DFT results

At the DFT (LDA) level, Li4Sr4As3P (Pm) (remark: doubtful: it includes the strain energy of another functional's geometry) shows an energy of mixing ΔE_mix (reference states: LiSrAs and LiSrP, both in space group Pnma) of 1.795 meV atom⁻¹. At the DFT-HSE06 level, Li2Sr2AsP (Pmc21) (remark: doubtful: it includes the strain energy of another functional's geometry) shows an energy of mixing ΔE_mix (reference states: LiSrAs and LiSrP, both in space group Pnma) of 3.125 meV atom⁻¹.